Calculated properties

| compound | space group | functional | result |
|---|---|---|---|
| RaTa$_{6}$O$_{16}$ | No. 38 | DFT (r2SCAN) | ⟨V$_{Bader}$⟩(Ra) 24.5 Å^3; ⟨V$_{Bader}$⟩(Ta) 9.1 Å^3; ⟨V$_{Bader}$⟩(O) 14.0 Å^3 |
| C$_{14}$H$_{34}$N$_{12}$O$_{12}$S$_{4}$ | No. 2 | r2SCAN+rVV10 | ⟨V$_{Bader}$⟩(C) 7.7 Å^3; ⟨V$_{Bader}$⟩(H) 3.6 Å^3; ⟨V$_{Bader}$⟩(O) 17.2 Å^3; ⟨V$_{Bader}$⟩(N) 16.7 Å^3; ⟨V$_{Bader}$⟩(S) 5.1 Å^3 |
| LaMgIn3 | I-4m2 | DFT (r2SCAN) | ⟨V$_{Bader}$⟩(La) 27.3 Å^3; ⟨V$_{Bader}$⟩(Mg) 8.0 Å^3; ⟨V$_{Bader}$⟩(In) 32.8 Å^3 |
| YRhPdSi$_{2}$ | No. 119 | DFT (r2SCAN) | ⟨V$_{Bader}$⟩(Y) 14.8 Å^3; ⟨V$_{Bader}$⟩(Rh) 19.1 Å^3; ⟨V$_{Bader}$⟩(Pd) 18.4 Å^3; ⟨V$_{Bader}$⟩(Si) 15.2 Å^3 |
| BaSr2TeO6 | R-3 | DFT (r2SCAN) | ⟨V$_{Bader}$⟩(Ba) 23.6 Å^3; ⟨V$_{Bader}$⟩(Sr) 18.0 Å^3; ⟨V$_{Bader}$⟩(Te) 8.5 Å^3; ⟨V$_{Bader}$⟩(O) 15.6 Å^3 |
| ScNiSb | No. 194 | DFT (r2SCAN) | ⟨V$_{Bader}$⟩(Sc) 11.5 Å^3; ⟨V$_{Bader}$⟩(Ni) 16.1 Å^3; ⟨V$_{Bader}$⟩(Sb) 27.9 Å^3 |
| YMg | P4/nmm | DFT (r2SCAN) | ⟨V$_{Bader}$⟩(Y) 26.7 Å^3; ⟨V$_{Bader}$⟩(Mg) 28.1 Å^3 |
| Ca$_{5}$Mg$_{6}$ | No. 12 | DFT (r2SCAN) | ⟨V$_{Bader}$⟩(Ca) 19.0 Å^3; ⟨V$_{Bader}$⟩(Mg) 40.3 Å^3 |
| Sr2Pd3InGa4 | P-4m2 | DFT (r2SCAN) | ⟨V$_{Bader}$⟩(Sr) 18.8 Å^3; ⟨V$_{Bader}$⟩(Pd) 24.3 Å^3; ⟨V$_{Bader}$⟩(In) 23.1 Å^3; ⟨V$_{Bader}$⟩(Ga) 18.8 Å^3 |
| Rb$_{4}$Ge$_{3}$B$_{6}$O$_{17}$ | No. 9 | DFT (r2SCAN) | ⟨V$_{Bader}$⟩(Rb) 26.8 Å^3; ⟨V$_{Bader}$⟩(Ge) 7.8 Å^3; ⟨V$_{Bader}$⟩(B) 1.3 Å^3; ⟨V$_{Bader}$⟩(O) 15.7 Å^3 |
| La$_{4}$RuSb | No. 11 | DFT (r2SCAN) | ⟨V$_{Bader}$⟩(La) 29.0 Å^3; ⟨V$_{Bader}$⟩(Ru) 33.3 Å^3; ⟨V$_{Bader}$⟩(Sb) 43.5 Å^3 |
| Mn$_{3}$Sb$_{5}$O$_{9}$I$_{3}$ | No. 2 | r2SCAN+U+rVV10 | ⟨V$_{Bader}$⟩(Mn) 11.6 Å^3; ⟨V$_{Bader}$⟩(Sb) 21.5 Å^3; ⟨V$_{Bader}$⟩(O) 13.8 Å^3; ⟨V$_{Bader}$⟩(I) 46.0 Å^3 |
| CaPdCuGe$_{2}$ | No. 119 | DFT (r2SCAN) | ⟨V$_{Bader}$⟩(Ca) 13.8 Å^3; ⟨V$_{Bader}$⟩(Pd) 20.6 Å^3; ⟨V$_{Bader}$⟩(Cu) 15.2 Å^3; ⟨V$_{Bader}$⟩(Ge) 20.4 Å^3 |
| HfCo$_{12}$B$_{6}$ | No. 166 | DFT (r2SCAN) | ⟨V$_{Bader}$⟩(Hf) 14.2 Å^3; ⟨V$_{Bader}$⟩(Co) 10.1 Å^3; ⟨V$_{Bader}$⟩(B) 7.5 Å^3 |
| RbScI$_{4}$ | No. 15 | r2SCAN+rVV10 | ⟨V$_{Bader}$⟩(Rb) 29.5 Å^3; ⟨V$_{Bader}$⟩(Sc) 11.4 Å^3; ⟨V$_{Bader}$⟩(I) 51.2 Å^3 |
| Na3OBr | Pm-3m | DFT (r2SCAN) | ⟨V$_{Bader}$⟩(Na) 9.4 Å^3; ⟨V$_{Bader}$⟩(O) 21.8 Å^3; ⟨V$_{Bader}$⟩(Br) 43.1 Å^3 |
| MgMnV$_{4}$O$_{12}$ | No. 5 | r2SCAN+U | ⟨V$_{Bader}$⟩(Mg) 4.8 Å^3; ⟨V$_{Bader}$⟩(Mn) 9.6 Å^3; ⟨V$_{Bader}$⟩(V) 7.4 Å^3; ⟨V$_{Bader}$⟩(O) 16.5 Å^3 |
| Mg2Pd2In | Immm | DFT (r2SCAN) | ⟨V$_{Bader}$⟩(Mg) 6.5 Å^3; ⟨V$_{Bader}$⟩(Pd) 28.0 Å^3; ⟨V$_{Bader}$⟩(In) 23.3 Å^3 |
| Rb2EuP4O12 | I-4 | DFT (r2SCAN) | ⟨V$_{Bader}$⟩(Rb) 24.9 Å^3; ⟨V$_{Bader}$⟩(Eu) 18.4 Å^3; ⟨V$_{Bader}$⟩(P) 3.0 Å^3; ⟨V$_{Bader}$⟩(O) 16.6 Å^3 |
| YbP$_{5}$ | No. 11 | DFT (r2SCAN) | ⟨V$_{Bader}$⟩(Yb) 16.1 Å^3; ⟨V$_{Bader}$⟩(P) 20.9 Å^3 |
| MgMnF4 | C2/c | r2SCAN+U | ⟨V$_{Bader}$⟩(Mg) 4.6 Å^3; ⟨V$_{Bader}$⟩(Mn) 10.1 Å^3; ⟨V$_{Bader}$⟩(F) 13.5 Å^3 |
| Sc$_{2}$NbRh$_{5}$ | No. 55 | DFT (r2SCAN) | ⟨V$_{Bader}$⟩(Sc) 9.6 Å^3; ⟨V$_{Bader}$⟩(Nb) 12.7 Å^3; ⟨V$_{Bader}$⟩(Rh) 18.6 Å^3 |
| PbAl$_{2}$GeO$_{6}$ | No. 15 | DFT (r2SCAN) | ⟨V$_{Bader}$⟩(Pb) 22.2 Å^3; ⟨V$_{Bader}$⟩(Al) 3.6 Å^3; ⟨V$_{Bader}$⟩(Ge) 7.7 Å^3; ⟨V$_{Bader}$⟩(O) 17.3 Å^3 |
| Sr$_{2}$CoRh$_{2}$ | No. 71 | DFT (r2SCAN) | ⟨V$_{Bader}$⟩(Sr) 19.2 Å^3; ⟨V$_{Bader}$⟩(Co) 19.6 Å^3; ⟨V$_{Bader}$⟩(Rh) 26.1 Å^3 |
| Ni$_{4}$Rh | No. 139 | DFT (r2SCAN) | ⟨V$_{Bader}$⟩(Ni) 10.7 Å^3; ⟨V$_{Bader}$⟩(Rh) 13.8 Å^3 |
| MnFe3Al4 | P4/mmm | DFT (r2SCAN) | ⟨V$_{Bader}$⟩(Mn) 15.0 Å^3; ⟨V$_{Bader}$⟩(Fe) 16.0 Å^3; ⟨V$_{Bader}$⟩(Al) 10.3 Å^3 |
| Sr$_{2}$IrAuN | No. 123 | DFT (r2SCAN) | ⟨V$_{Bader}$⟩(Sr) 18.2 Å^3; ⟨V$_{Bader}$⟩(Ir) 27.1 Å^3; ⟨V$_{Bader}$⟩(Au) 34.4 Å^3; ⟨V$_{Bader}$⟩(N) 12.4 Å^3 |
| VRe | No. 221 | DFT (r2SCAN) | ⟨V$_{Bader}$⟩(V) 9.0 Å^3; ⟨V$_{Bader}$⟩(Re) 18.6 Å^3 |
| CaPdPtIn$_{5}$ | No. 44 | DFT (r2SCAN) | ⟨V$_{Bader}$⟩(Ca) 16.4 Å^3; ⟨V$_{Bader}$⟩(Pd) 24.8 Å^3; ⟨V$_{Bader}$⟩(Pt) 27.6 Å^3; ⟨V$_{Bader}$⟩(In) 23.0 Å^3 |
| Er$_{5}$Ni$_{2}$In$_{4}$ | No. 55 | DFT (r2SCAN) | ⟨V$_{Bader}$⟩(Er) 17.5 Å^3; ⟨V$_{Bader}$⟩(Ni) 20.5 Å^3; ⟨V$_{Bader}$⟩(In) 29.6 Å^3 |
| TlCm5Se8 | I-4 | r2SCAN+rVV10 | ⟨V$_{Bader}$⟩(Tl) 24.7 Å^3; average Bader volume of Cm 20.0 Å^3; ⟨V$_{Bader}$⟩(Se) 28.3 Å^3 |
| Cs$_{3}$Mg$_{2}$Br$_{7}$ | No. 139 | r2SCAN+rVV10 | ⟨V$_{Bader}$⟩(Cs) 37.7 Å^3; ⟨V$_{Bader}$⟩(Mg) 6.0 Å^3; ⟨V$_{Bader}$⟩(Br) 38.5 Å^3 |